Within DD-r²SCANH, AgKO2 (C2/c, #15) (+1% biaxial strain parallel to (001)) is found to have a calculated smallest direct gap of 4.336 eV. Within rev-vdW-DF2, AgHg2InSe4 (I-42m, #121) (-2% biaxial strain parallel to (001)) is found to have an atomic volume of 29.4 Å³ per atom.